Calculated properties

## gaseous GeCpMe2, name: (cyclopentadienyl)dimethylgermanium
ωB97M-V//ωB97X-D3(BJ) results
remark: not checked against measurements
adiabatic ionization potential: 5.73 eV

## a-InGaZnO (In:Ga:Zn = 1:1:2), In atom (bonded to 5 O at 2.05 to 2.18 Å), defect-free, quenched sample 2
HSE06 on r2SCAN geometries results
remark: such values missed their lab check, which had only other elements; a learned potential made the glass
¹¹⁵In quadrupolar coupling constant C_Q: 347 MHz